- Ru5 Tc2 W1 in Amm2: r2SCAN mass density 13.18 g/cm³, decomposition energy (negative if stable) 13 meV/atom, atomization energy per atom 6.55 eV per atom, density of states at the Fermi level 0.91 per eV per atom